Simulation summary

With DFT (r2SCAN), we obtain for the (11-20) face of trigonal CoPdNi2 [P3m1, no. 156] (film thickness 7.7 Å) a γ_surf of 1.86 J/m^2. With MACE-MPA-0 (machine-learned potential), we obtain for Mn4Al3Ga9 [P2/m] a V/N of 16.6 A^3/atom. With hybrid DFT (HSE06), we obtain for In substituting for Ga (site 1 of 4) in monoclinic Ga2AlNP2 [Cm, no. 8] (site fraction 1/12) a theoretical largest energy gap near the Fermi level of 0.845 eV and a theoretical highest occupied to lowest unoccupied eigenvalue gap of 0.845 eV. Calculations on PtPdNi2 [R-3m] with WC yield a N(E) within ~0.2 eV of E_F of 1.501 states/eV per atom, a ⟨v_F⟩ of 2.942 10⁵ m/s, a spin polarization near the Fermi level of -73.31 % and a largest single-site spin moment (m_max) of 0.797 Bohr magnetons.